Within revPBE, Al₂PAs (space group P-4m2, tetragonal) is found to have a softest optical mode frequency at q = 0 (negative if unstable) of 122.7 1/cm.

Mg2HgZnO4 (space group P4mm) was studied in DFT-PBEsol, where its softest optical mode frequency at q = 0 (negative if unstable) equals 42.34 1/cm.

Within DFT-PBE, Ga₂S₂Se (space group Imm2, orthorhombic) (-1.2% (100) biaxial strain) is found to have a softest optical mode frequency at q = 0 (negative if unstable) of 43.26 1/cm.

Within SevenNet-0 (machine-learned potential), A7 Sb (-2% (0001) biaxial strain) is found to have a softest optical mode frequency at q = 0 (negative if unstable) of 104.1 1/cm.